First-principles data

HSEsol predicts that hexagonal SnNb4C2S [P-6m2] has an average DOS within approximately ±0.4 eV of the Fermi level of 0.362 states/eV per atom.

GFN1-xTB (tight binding) gives a neutral silicon vacancy defect (next to 1 C) in rhombohedral Si4C3Sn [R3m] (periodic cell with 32 atoms) an average DOS within approximately ±0.4 eV of the Fermi level of 0.138 states/eV per atom.

HSE06 hybrid DFT gives tetragonal Fe-Co-Pt-Ni compound Fe6Co4PtNi [P4mm] an average DOS within approximately ±0.4 eV of the Fermi level of 0.220 states/eV per atom, an electron spin polarization in an energy window around EF of -3.52 % and a largest atomic spin magnetic moment of 3.502 μB.

r2SCAN meta-GGA gives tungsten incorporated on the aluminum sublattice (6-fold site) in delta-Al3Pd2 (5.56% W doping) an average DOS within approximately ±0.4 eV of the Fermi level of 0.349 states/eV per atom.

HSE12s predicts that a neutral ruthenium-on-phosphorus antisite defect (6-fold site) in hexagonal ScRu6P4 (scandium ruthenium phosphide) [P-6m2] (periodic cell with 33 atoms) has an average DOS within approximately ±0.4 eV of the Fermi level of 0.318 states/eV per atom.

HISS gives cadmium incorporated on the scandium sublattice in tetragonal MgY2ScC (magnesium yttrium scandium carbide) [P4/mmm] (1/6 substitution) an average DOS within approximately ±0.4 eV of the Fermi level of 0.540 states/eV per atom.

r2SCAN+rVV10 predicts that a neutral titanium-on-nickel antisite defect in tetragonal In2Cu2Ni2TiHf [P-4m2] (periodic cell with 32 atoms) has an average DOS within approximately ±0.4 eV of the Fermi level of 0.455 states/eV per atom, an electron spin polarization in an energy window around EF of -2.55 %, a M_tot per cell of 3.449 μB and a largest atomic spin magnetic moment of 1.461 μB.

vdW-DF2 predicts that a neutral Zr vacancy (14-fold site) in Zr6RhAs2 [P31m] (27-atom cell) has an average DOS within approximately ±0.4 eV of the Fermi level of 0.845 states/eV per atom.

SOGGA gives tetragonal Ca-Ni-Sn compound CaNi4Sn6 [I-42m] an average DOS within approximately ±0.4 eV of the Fermi level of 0.538 states/eV per atom.

DFT-LDA gives a neutral ruthenium vacancy defect (next to 6 Al and 3 U) in hexagonal U-Ru-Al compound URuAl [P-62m] (periodic cell with 27 atoms) an average DOS within approximately ±0.4 eV of the Fermi level of 2.012 states/eV per atom, an electron spin polarization in an energy window around EF of 38.97 %, a M_tot per cell of 11.02 μB and a largest atomic spin magnetic moment of 1.169 μB.

HSE06 hybrid DFT predicts that a neutral calcium vacancy defect (16-fold site) in rhombohedral Ca-Ag-Al compound Ca3Ag2Al7 [R-3m] (periodic cell with 48 atoms) has an average DOS within approximately ±0.4 eV of the Fermi level of 0.337 states/eV per atom.

r2SCAN meta-GGA predicts that trigonal Ca-Pd-Au-In compound Ca2PdAu3In2 [P3m1] has an average DOS within approximately ±0.4 eV of the Fermi level of 0.416 states/eV per atom.

N12 predicts that palladium incorporated on the gold sublattice in tetragonal Zr-Au-Al compound Zr2AuAl2 [P4/mbm] (1/8 substitution) has an average DOS within approximately ±0.4 eV of the Fermi level of 0.450 states/eV per atom.

HSE06 hybrid DFT gives gadolinium incorporated on the yttrium sublattice in tetragonal Y-Sc-Ga compound Y2ScGa2 [P4/mbm] (1/12 substitution) an average DOS within approximately ±0.4 eV of the Fermi level of 0.664 states/eV per atom, an electron spin polarization in an energy window around EF of -2.13 %, a M_tot per cell of 7.202 μB and a largest atomic spin magnetic moment of 7.208 μB.

r2SCAN meta-GGA gives copper incorporated on the silver sublattice in orthorhombic Sr-Ag-Al compound SrAg2Al5 [Immm] (1/8 substitution) an average DOS within approximately ±0.4 eV of the Fermi level of 0.271 states/eV per atom.

mBEEF gives a neutral Te vacancy (next to 2 Ti and 1 Zr) in a sheet of Ti2ZrMoTe8 (24-atom cell) (remark: not the ground state) an average DOS within approximately ±0.4 eV of the Fermi level of 0.284 states/eV per atom, an electron spin polarization in an energy window around EF of 34.30 %, a M_tot per cell of 6.105 μB and a largest atomic spin magnetic moment of 2.106 μB.

DFT (PBEsol) predicts that nickel incorporated on the platinum sublattice in tetragonal Ti-Ir-Pt compound TiIrPt2 [P4/mmm] (1/16 substitution) has an average DOS within approximately ±0.4 eV of the Fermi level of 0.513 states/eV per atom.

r2SCAN meta-GGA predicts that cobalt incorporated on the iridium sublattice in monoclinic Ca3Ir2Ge4 (calcium iridium germanide) [C2/m] (1/8 substitution) has an average DOS within approximately ±0.4 eV of the Fermi level of 0.413 states/eV per atom.

r2SCAN+SOC predicts that In substituting for Sn (site 2 of 3) in AuCu2Sn3 [P-3m1] (1 in 18) has an average DOS within approximately ±0.4 eV of the Fermi level of 0.318 states/eV per atom.

BEEF-vdW predicts that hexagonal Au-Ag-In compound Au3Ag2In3 [P63/mcm] has an average DOS within approximately ±0.4 eV of the Fermi level of 0.287 states/eV per atom.

HSE06+D3(BJ) predicts that a neutral sulfur vacancy defect (site 5 of 8) in monoclinic Hf2ZrNbS8 (hafnium zirconium niobium sulfide) [Pm] (periodic cell with 24 atoms) has an average DOS within approximately ±0.4 eV of the Fermi level of 0.334 states/eV per atom.

DFT (PBEsol) predicts that PtCo2Cu3 [Pm] has an average DOS within approximately ±0.4 eV of the Fermi level of 0.975 states/eV per atom, an electron spin polarization in an energy window around EF of -58.40 % and a largest atomic spin magnetic moment of 1.560 μB.

vdW-DF2 gives indium incorporated on the thallium sublattice (site 2 of 2) in orthorhombic AuTlSb (gold thallium antimonide) [Pna21] (1/8 substitution) an average DOS within approximately ±0.4 eV of the Fermi level of 0.383 states/eV per atom.

DFT (PBEsol) predicts that tantalum incorporated on the zirconium sublattice in orthorhombic Zr-Cu-Al compound Zr2CuAl5 [Pbam] (1/8 substitution) has an average DOS within approximately ±0.4 eV of the Fermi level of 0.276 states/eV per atom.